Q: What does a mean-field microkinetic model on rev-vdW-DF2 (worse than guessing on published processes) give for thermal ALD of Rh on Rh(111) from [RhCl(CO)2]2, then CH3OH (doses: 10 Pa for 2 s then 100 Pa for 10 s, with 5 s purges) (remark: this model missed its lab check; the model has no sink for the precursor's carbon, so any that stays limits growth; by-products leave only because the model's crowding weakens their binding; unlimited, CVD-like growth from an endless supply of gas)?
A: The net Rh growth per cycle (300 °C) is 4.2 atoms/nm² and the net Rh growth per cycle (400 °C) is 220 atoms/nm².

Task: estimate the r2SCAN+rVV10 result for tetragonal (P42/nmc) Hf₀.₅Zr₀.₅O₂ co-doped with 6.25 at.% Mg and 12.5 at.% Nb (cation basis) (stress-free, one quasi-random Hf13Zr13Nb4Mg2O64 cell) (remark: the tetragonal cell is distorted, and is tetragonal only on average).
Answer: mean Bader charge of Nb 2.87 e, mean Bader charge of Hf 2.73 e, mean Bader charge of Zr 2.69 e, mean Bader charge of Mg 1.77 e and mean Bader charge of O -1.34 e

Q: What does a collision-limit estimate on PBE0-D3(BJ) give for the gas-phase reaction [InMe2Cl]2 → 2 InMe2Cl (remark: not checked against measurements)?
A: The log10 of an upper bound on the high-pressure rate constant in s⁻¹ (200 °C) is 4.3, the log10 of an upper bound on the high-pressure rate constant in s⁻¹ (300 °C) is 6.9 and the log10 of an upper bound on the high-pressure rate constant in s⁻¹ (400 °C) is 8.6.

Q: What does RPBE//rev-vdW-DF2 give for CH₃ on Al-terminated γ-TiAl(110) with 8.8 Cl nm⁻² preadsorbed (1.37 nm² cell) (remark: the same calculation in rev-vdW-DF2 missed its lab check on clean surfaces; the surface itself rearranges; the layer has a lower arrangement that the search missed; the search may have missed a lower arrangement of the layer; may include a further rebuilding of the surface; the layer is metastable)?
A: The adsorption energy (negative if bound) is -1.84 eV.

Task: estimate the rev-vdW-DF2//r2SCAN+rVV10 result for the reaction PH2* + H* → PH* + H2(g) (elimination from an adsorbed fragment; the group's H leaves with the other site's H) at two bonded surface atoms (Ge-PH2 and Ge-H) on otherwise hydrogen-covered germanium (110) surface (1.36 nm² cell) (remark: not checked against measurements).
Answer: reaction energy (to the separated products, at the best site found) 1.41 eV

Q: What does RPBE//rev-vdW-DF2 give for the reaction chd* → cyclo[CH2CHCHCHCHCH]* + H* on Ru(0001) precovered with 1.3 PhEt per nm² (1.59 nm² cell, PhEt: ethylbenzene, chd: 1,3-cyclohexadiene) (remark: any barrier to entering the layer is left out; the top lies below the separated reactants or products)?
A: The energy of the transition state relative to the gas-phase reactant is -0.11 eV.

Q: What does rev-vdW-DF2 give for loss of SiH₃ from adsorbed Si₃H₈, giving SiH₃SiH₂* and SiH₃*, on Si-terminated CoSi₂(111) already carrying 1.8 PF₃ per nm² (1.12 nm² cell) (remark: this method missed its lab check on clean surfaces' barriers)?
A: The activation barrier from the adsorbed reactant is 0.83 eV, the energy of the transition state relative to the gas-phase reactant is 0.22 eV and the energy of the transition state less that on the clean surface, both relative to the gas is -0.02 eV.

Task: estimate the HSE06 result for a W substitutional on Al (W_{Al}) in alpha-alumina (net spin 1 μB at charge +2 and 2 μB at charge +1) (remark: a lower state was found; such energies were too low in their lab check).
Answer: vertical emission energy if radiative (electron capture at charge +2) 3.74 eV, vertical photoionization energy (electron release from charge +1) 6.12 eV, vertical emission energy if radiative (hole capture at charge +1) 1.99 eV and vertical photoionization energy (hole release from charge +2) 4.37 eV

Task: estimate the TASK result for a regular Si-Si bond with added 2 F near the interface of SiO2 on relaxed Si0.25Ge0.75(001) (0.7 Å into the Si0.25Ge0.75 from interface 2) (remark: one site in one model; one charge is only metastable; the same calculation in HSE06 missed its lab check).
Answer: transition level above valence band of Si0.25Ge0.75 (+2/0) -0.96 eV

Task: estimate the DD-RSH-CAM result for Ta in an interstitial position (Taᵢ) in cristobalite-like germanium diselenide [I-42d] (remark: a lower state may be missing; spin-orbit coupling matters here, and is left out; less sure for a partly filled d or f shell; this method missed its lab check).
Answer: transition level above valence band (+3/+2) 0.61 eV, transition level below conduction band (+3/+2) 2.24 eV, transition level above valence band (0/-2) 1.93 eV and transition level below conduction band (0/-2) 0.92 eV

Q: What does r2SCAN + transition-state theory give for an O vacancy holding one H in amorphous In-Sb oxide (In:Sb = 5:1) (mean over sites) (remark: a learned potential made the glass; not checked against measurements; in r2SCAN it would probably ionise first at some sites)?
A: The log10 of the lowest-barrier hop's rate per second (charge +1, H moves among the metals, at 100 °C) is -9.6, the log10 of the lowest-barrier hop's rate per second (charge +1, H moves among the metals, at 250 °C) is -3.0 and the log10 of the lowest-barrier hop's rate per second (charge +1, H moves among the metals, at 400 °C) is 0.7.

Task: estimate the ωB97X-D3(BJ) result for gaseous Ta(CH3CH(CH3)O)((CH3)3CN)(N(CH3)2)2.
Answer: dipole moment 0.77 D

Task: estimate the r2SCAN on HSE06 geometries result for Rh in an interstitial position (Rhᵢ) in wurtzite gallium nitride [P6₃mc] (charge +2, spin 1/2, about Cs symmetry, nucleus: Rh with 6 N at 2.15 to 2.41 Å and 6 Ga at 2.29 to 2.72 Å, part of the defect and with the most spin) (remark: transition-metal guests' couplings missed their lab check; the orbital term is left out, and may be large).
Answer: isotropic ¹⁰³Rh hyperfine coupling a 46.9 MHz and axial ¹⁰³Rh hyperfine coupling b (A∥ = a + 2b) -19.4 MHz

Q: What does r2SCAN on HSE06 geometries give for P on C's site next to P on Si's site in 4H-SiC [P63mc] (4H polytype, charge +1, spin 1/2, on the hexagonal site of C and the quasi-cubic site of Si, about Cs symmetry, nucleus: C with 1 P at 1.80 Å and 3 Si at 1.90 to 1.91 Å, 1.8 Å from the atom with the most spin) (remark: this charge is never the stable one; in a test radical the isotropic part was over 25% off the all-electron value)?
A: The isotropic ¹³C hyperfine coupling a is 66.8 MHz and the axial ¹³C hyperfine coupling b (A∥ = a + 2b) is 1.38 MHz.

Q: What does rev-vdW-DF2//r2SCAN+rVV10 give for the reaction Ti* + 4 CH3COOH(g) → Ti vacancy holding 4 H + Ti(CH3COO)4(g) at a top Ti atom (originally bonded to 5 O) on bare anatase TiO2(101) (1.55 nm² cell) (remark: r2SCAN+rVV10 missed its lab check on which materials etch; the last uptake includes an O atom's return to its site)?
A: The overall reaction energy per atom removed is -0.91 eV.

Task: estimate the rev-vdW-DF2//r2SCAN+rVV10 result for the removal of one surface atom as Ti(g) on rearranged form of bare C54-TiSi₂(001), after adsorbing 7.7 F per nm² (1.57 nm² cell) (remark: not checked against measurements; a rebuilt layer, which a real surface needn't reach; an upper bound).
Answer: removal energy (at the easiest site found, with any ligands taken from the surface) 7.33 eV

Q: What does harmonic transition-state theory on rev-vdW-DF2 give for H loss from SiH₄* to give SiH₃* and H* on the Si-terminated (112) facet of tetragonal-phase MoSi₂ already carrying 16.9 F adatoms per nm² (1.24 nm² cell) (remark: this method missed its lab check on clean surfaces' barriers; the surface itself rearranges; the layer rearranges into a higher form than its reference, and a lower one may exist; the layer has a lower arrangement that the search missed; may include a further rebuilding of the surface)?
A: The log10 of the backward rate constant in s⁻¹ (300 °C, per site at unit coverages) is 4.1.

Task: estimate the HSE06 ΔSCF result for an O atom (bonded to 3 Al at 1.84 to 1.89 Å; 2.5 Å from the defect's centre; 3.4 Å into the amorphous Al2O3 from the interface) at an O vacancy (charge 0; 1.0 Å into the amorphous Al2O3 from the interface) in a stack of Al2O3 on As-terminated In0.5Ga0.5As(001) (remark: atoms' shifts narrowly missed their lab check; one small model of the interface; the alloy is an ordered stand-in; includes a wider rearrangement of the stack).
Answer: core-level O 1s binding-energy shift (relative to the same atom without the defect) -0.23 eV

Task: estimate the HSE06 on r2SCAN geometries result for an O atom (bonded to 1 In and 2 Ga; 2.74 Å from the defect) at an O vacancy holding one H (charge -1; as H on metal; the missing O was bonded to 1 In and 3 Zn; nearest metals Zn at 2.0 Å, Zn at 2.2 Å, In at 2.2 Å, Zn at 2.4 Å and Zn at 3.2 Å) in a-InGaZnO (In:Ga:Zn = 2:1:3) (remark: such values missed their lab check; a learned potential made the glass; it may ionize in a larger cell; metals trap two of the electrons, and in HSE06 such forms are almost never as stable as charge +1).
Answer: quadrupole coupling C_Q of ¹⁷O 5.04 MHz

Task: estimate the PBEsol on rescaled r2SCAN geometries result for an unsupported (100) film with a thickness of 0.88 nm, made of tantalum nitride (TaN) [Fm-3m] (4 atomic layers, 300 K, current along [001]) (remark: not checked against measurements).
Answer: ballistic conductance per width (Fermi level shifted by -0.2 eV) 14.3 G₀/nm, ballistic conductance per width (Fermi level shifted by -0.1 eV) 14.4 G₀/nm, ballistic conductance per width (Fermi level shifted by +0.1 eV) 14.7 G₀/nm and ballistic conductance per width (Fermi level shifted by +0.2 eV) 15.1 G₀/nm

Task: estimate the HSE06 result for an O vacancy near the interface of Al2O3/SiO2 on Si(001) (0.9 Å into the amorphous SiO2 from interface 4, the lower (001) face of Si against SiO2, at a site bonded to 2 Si, Fermi level at the VBM of Si, against O2 molecules) (remark: one site in one model; not checked against measurements).
Answer: formation energy (charge 0) 5.15 eV

Task: estimate the PBEsol result for layered hexagonal phase of AlN containing magnesium at 12.5% and tungsten at 4.17% of the cation sites, constrained to stay flat (stress-free, one quasi-random Al40Mg6W2N48 cell) (remark: not checked against measurements).
Answer: lattice constant a 3.343 Å and lattice constant c 4.196 Å

Task: estimate the transition-state theory on HSE06-D3(BJ)//r2SCAN+rVV10 with a ωB97M-V cluster correction result for the reaction Ga(CH3)3(g) + H* → Ga(CH3)2* + CH4(g) (exchange with a surface group; the two bonds swap partners) at a surface Ge atom next to Ge on Si(001)-2×1 with H termination (2.36 nm² cell) (remark: not checked against measurements).
Answer: log10 of the rate of crossing the barrier in s⁻¹ (from the gas at 1 Torr, per free site, 400 °C) -4.3, log10 of the rate of crossing the barrier in s⁻¹ (from the gas at 1 Torr, per free site, 600 °C) -3.0, log10 of the rate of crossing the barrier in s⁻¹ (from the gas at 1 Torr, per free site, 800 °C) -2.1, log10 of the rate of crossing the barrier in s⁻¹ (from the gas at 1 Torr, per free site, 1000 °C) -1.5, log10 of the rate constant of crossing the barrier in s⁻¹ (from the adsorbed state, 400 °C) 3.3 and log10 of the rate constant of crossing the barrier in s⁻¹ (from the adsorbed state, 600 °C) 5.2

Q: What does r2SCAN+rVV10 give for the band of the Si-O stretch of OH bonded to Hf and Si (mixed with the motion of the slab's own bonds; one mode per cell) at the reacting site after the step B-O-H* + Hf(NMe2)4 → B-O-Hf(NMe2)3* + HNMe2 (earlier: BCl3 binds at O-H and loses Cl as HCl, then H2O replaces the grafted group's Cl with OH, releasing HCl (twice)) on α-cristobalite SiO₂(101) slab bearing 4.9 single silanols (≡Si-OH) per square nanometer of surface (1.6 nm² cell) (remark: not checked against measurements; the product may have lower forms)?
A: The infrared intensity (per cell, field normal to the surface) is 150 km/mol.

Q: What does r2SCAN give for a Ga atom (bonded to 4 O at 1.84 to 1.88 Å) in a-InGaZnO (In:Ga:Zn = 3:2:1) (defect-free, quenched sample 6) (remark: such values missed their lab check; a learned potential made the glass; the sign means little, as η is near 1)?
A: The quadrupole coupling C_Q of ⁷¹Ga is -13.6 MHz and the field-gradient asymmetry η is 0.99.

Task: estimate the LAK on r2SCAN geometries result for a Ga atom (bonded to 6 O; to 5 O without the defect; 3.85 Å from the defect) at interstitial H (charge -1; as H on metal; nearest metals Ga at 1.6 Å, Zn at 2.1 Å, In at 2.8 Å, Zn at 3.0 Å and Zn at 3.2 Å) in a-InGaZnO (In:Ga:Zn = 1:2:1) (remark: such values missed their lab check; a learned potential made the glass; usually not the lowest form at this charge).
Answer: quadrupole coupling C_Q of ⁷¹Ga -12.1 MHz

Task: estimate the HSE06 result for a La–La defect pair (La_{Hf}–La_{Hf}) in hafnium silicate (HfSiO₄) [I4₁/amd] (charge 0, spin 1, about C1 symmetry, nucleus: O with 1 Si at 1.65 Å and 1 Hf at 2.09 Å, with the most spin) (remark: the defect's images may have set the spin's place).
Answer: net p spin on the atom (in its PAW sphere) 0.484 electrons

Task: estimate the r2SCAN ΔSCF on r2SCAN+rVV10 geometries result for a surface C atom (bonded to 3 C, and to N of the adsorbate; 0.1 Å above the adsorbate-free surface's top heavy atom) beside reacted Hf(NMe2)4 (split into C8H23HfN4 (on C) and H (on C)) on clean, symmetrically dimerized (2×1) diamond(100) surface (coverage 0.99 per nm²) (remark: its lab check passed, but had no case like this; other products may be lower).
Answer: core-level C 1s binding energy (from the vacuum level of the adsorbate-free surface, calibrated to one measured line) 291.11 eV, core-level C 1s binding-energy shift (relative to the substrate's own line) 0.16 eV, initial-state part of the C 1s shift (relative to the substrate's own line) 0.32 eV and final-state (screening) part of the C 1s shift (relative to the substrate's own line) -0.16 eV

Q: What does RPBE on r2SCAN geometries give for Irᵢ diffusion in nickel disilicide (NiSi₂) [Fm-3m] (remark: not checked against measurements)?
A: The migration barrier (in all three dimensions) is 3.02 eV and the solution energy at the highest saddle (against bulk Ir) is 3.12 eV.

Q: What does HSE06 give for a H substitutional on S (H_{S}) in Zn₄SeS₃ [P-43m] (an ordered alloy) (remark: this method missed its lab check)?
A: The highest stable charge is 1 e and the lowest stable charge is -1 e.

Task: estimate the PBEsol result for tin-doped ZrO₂ in the polar Pca2_1 phase, Sn on 6.25% of cation sites ((001) film at -2% biaxial strain, one quasi-random Zr30Sn2O64 cell, uniform polarization reversal through the tetragonal structure) (remark: not checked against measurements).
Answer: switching barrier 41.9 meV per formula unit, energy of the reversed state relative to the start, with the dopants left in place 0.7 meV per formula unit and spontaneous polarization (half the charge switched along c) 59.7 μC/cm²

Q: What does PBEsol ΔSCF on r2SCAN+rVV10 geometries give for an N atom (in C11H25HfN3; bonded to H, 2 C and Hf) of reacted HfCp(NMe2)3 (turned into C11H25HfN3 (with H2 from the slab, on O)) on hydroxylated β-Ga2O3(010), with 5.8 terminal OH and 5.8 bridging OH per nm² (coverage 0.73 per nm²) (remark: not checked against measurements; other products may be lower)?
A: The core-level N 1s binding-energy shift (relative to N bonded to 2 C and Hf in gaseous HfCp(NMe2)3, a mean over 3 such atoms) is 2.56 eV.